Calculated properties

Compound; System; Method; Remark; Passivation reaction energy (negative if exothermic) exchanging atoms with F2 molecules (Fermi level at mid-gap of monoclinic HfO2) [eV]; Passivation reaction energy (negative if exothermic) from HF, releasing 1/2 H2 (Fermi level at mid-gap of monoclinic HfO2) [eV]
O vacancy with added F near the interface of monoclinic HfO2(001) on amorphous SiO2; 2.5 Å inside the m-HfO2 layer, measured from interface 1; HSE06; "one site in one model; not checked against measurements"; -5.08; -2.17